First-principles data

Within LDA, Ti (Fm$\bar{3}$m, #225) is found to have a bulk modulus of 126 GPa. As measured, Ti (P63/mmc) has a bulk modulus of 105 GPa (polycrystal, 298 K). Within MACE-MPA-0 (machine-learned potential), Cd2SnMgO4 (Pmm2) is found to have a bulk modulus of 52 GPa.